First-principles data

Compound & System & Method & Remark & ΔE_rxn per atom removed (overall reaction) [eV] \\
\hline
(100) surface of β-ZrF4 with one ZrF4 unit added & reaction Zr* + 4 F* + 4 HNMe2(g) → Zr(NMe2)4(g) + 4 HF(g) at the added Zr atom (originally bonded to 6 F), 1.54 nm^2 surface supercell & r2SCAN+rVV10 & this method missed its lab check on which materials etch & 6.95 \\
GaF3(01-12) surface at a six-coordinate site & reaction Ga* + 3 F* + 2 HBr(g) → Ga vacancy + GaFBr2(g) + 2 HF(g) at a top Ga atom (originally bonded to 6 F), 2.01 nm^2 surface supercell & r2SCAN+rVV10 & this method missed its lab check on which materials etch & 3.58 \\